* surface obtained from clean α-MoO₃(010) by exchanging 5.4 O/nm² for 2 Cl apiece, surface unit cell of 1.29 nm²: r2SCAN+rVV10 (remark: a rebuilt layer, which a real surface needn't reach; from a provisional projection; the slab may be too thin) initial-state average ICOHP of the back bonds to O left unbroken, for surface Mo that gains 1 added Cl neighbors -5.65 eV, average Mo-O back-bond ICOHP after surface modification (unbroken bonds, surface Mo with 1 added Cl) -6.37 eV
* initially bare amorphous InGaZnO4, after adsorbing 3.4 HCl per nm², 1.16 nm² cell: r2SCAN+rVV10 (remark: a rebuilt layer, which a real surface needn't reach; from a provisional projection; one patch of a glass that a learned potential made) initial-state average ICOHP of the back bonds to O left unbroken, for surface Ga that gains 1 added Cl neighbors -6.17 eV, average Ga-O back-bond ICOHP after surface modification (unbroken bonds, surface Ga with 1 added Cl) -5.94 eV
* Cl-substituted anatase TiO₂(001), with 5.5 O/nm² of the initially bare surface replaced by 2 Cl per O, surface unit cell of 1.28 nm²: r2SCAN+rVV10 (remark: a rebuilt layer, which a real surface needn't reach; from a provisional projection; the starting surface has a lower form) average ICOHP of uncleaved titanium–oxygen back bonds before the surface is modified (raised surface Ti with 3 added Cl attached) -2.69 eV, mean ICOHP of unbroken Ti–O backbonds after surface modification (lifted surface Ti bound to 3 added Cl) -6.24 eV
* a rearranged form of hydroxylated tetragonal SrTiO3(001), SrO-ended, with OH that bridge two Sr and lattice OH, after replacing 6.6 OH per nm² by F, 1.21 nm² cell: r2SCAN+rVV10 (remark: from a provisional projection) initial-state average ICOHP of the back bonds to O left unbroken, for surface Ti that gains 1 added F neighbors -4.83 eV, average Ti-O back-bond ICOHP after surface modification (unbroken bonds, surface Ti with 1 added F) -4.90 eV